Simulation summary

Compound, Space group, System, Theory, Remark, Result
GeSb2Te4, -, sheet, r2SCAN, -, E_vac − E_VBM 4.92 eV
LuPtNiSi2, I4mm, -, PBEsol, -, calculated energy band gap 0.00 eV
BaSrZrSnO6, F-43m, -, SevenNet-l3i5 (machine-learned potential), -, E_form -2.72 eV/atom
Cd3HgS4, P3m1, -, r2SCAN, without LO-TO splitting, highest-frequency Γ mode without LO–TO splitting 294 1/cm
CuSnO2, Pm, -, PBE+D3(BJ), -, E_form -0.89 eV/atom
V2GeO4F2, Pnma, ε_biax = -2% in the (100) plane, HSE06, -, magnetization M 0.44 μB per atom
D023 HfAl3, -, -, r2SCAN, -, cell volume per atom 16.8 Å3/atom
CsGaTe2, C2/c, ε_biax = -1% in the (010) plane, HSE06@PBE, -, calculated minimum direct band gap 2.208 eV
PtFe4, I4/mmm, -, PBE, -, magnetization M 2.19 μB per atom
MoSeTe, -, sheet, PBEsol, -, mean nearest-neighbour distance 2.583 Å; thickness t measured between outermost atomic centres 3.469 Å; a-axis lattice constant 3.375 Å; average distance from the Mo site to its 6 nearest neighbors 2.610 Å
Fe3AlSi, Pm-3m, -, PBEsol, -, E_form 0.47 eV/atom
CsKMoF6, F-43m, -, PBE, doubtful: it includes the strain energy of another functional's geometry, E_form -2.63 eV/atom
SnGeSi2O8, P3, under 4 GPa pressure, r2SCAN, -, a-axis lattice constant 5.004 Å; lattice constant c 9.164 Å; D_calc 3.138 g/cm^3; mean nearest-neighbour distance 1.667 Å
CoCrS2I2, -, sheet, PBEsol+U, doubtful, electron work function 5.44 eV
InGa3Se3S, P3m1, at 1.5 GPa, HSE06@PBE, -, calculated minimum direct band gap 1.378 eV
Ca2Sn2Se3Te3, Cm, -, LDA, -, E_form -0.76 eV/atom